| compound | symmetry | system | method | SOC-corrected G₀W₀ bandgap (HSE06 starting point) [eV] | exchange splitting of the conduction band minimum from G0W0 on top of HSE06 including spin-orbit coupling [eV] | HSE06+G0W0+SOC energy of the lowest empty d level relative to the conduction band minimum [eV] |
|---|---|---|---|---|---|---|
| ZnFe(CO3)2 | R-3 | start: HSE06 | spin-polarised G0W0 from HSE06 (with r2SCAN+U's spin-orbit coupling added) | 5.25 | 0.00 | 0.29 |
| SnMn2MgO6 | R3 | start: HSE06 | spin-polarised G0W0 from HSE06 (with PBEsol+U's spin-orbit coupling added) | 1.52 | 1.08 | 0.00 |
| CaCoF6 | R-3 | start: HSE06 | spin-polarised G0W0 from HSE06 (with r2SCAN+U's spin-orbit coupling added) | 5.08 | 0.99 | 0.00 |